PBE+D3(BJ) predicts that Al3SbAs2 (I-4m2) has a second-order elastic constant C13 of 49.74 GPa, a second-order elastic constant C33 of 96.52 GPa, a second-order elastic constant C44 of 46.01 GPa, a VRH Poisson's ratio of 0.270, a calculated Vickers hardness (empirical relation) of 5.392 GPa and a polycrystalline P-wave velocity of 5.366 km/s.